non-polar orthorhombic (Pbcn) Hf0.5Zr0.5O2 with Lu on 6.25% of the cation sites and compensating vacancies on 1.56% of the O sites (stress-free, one quasi-random Hf15Zr15Lu2O63 cell) was studied in r²SCAN+rVV10, where its mean qB(Lu) equals 2.21 e, its mean qB(Hf) equals 2.73 e, its mean qB(Zr) equals 2.69 e and its mean qB(O) equals -1.36 e.